DFT results

Compound; Symmetry; Theory; B0 [GPa]
AgAl3Na2O6; #12; MACE-MPA-0 (machine-learned potential); 140
Sn2GeSi2; Imm2; PBEsol; 61
GaAl4P3As2; R3m; PET-OMAD-S (machine-learned potential); 76
Co4Pt2Ni; C2/m; EAM (force field); 191
Ge2Pd3Pt3Si; #174; PET-OMat-S (machine-learned potential); 173
Ta2Nb3VN6; P3; MACE-MPA-0 (machine-learned potential); 260
CuLiS; #131; r2SCAN; 72
InGaSc2O6; R3; MACE-MPA-0 (machine-learned potential); 166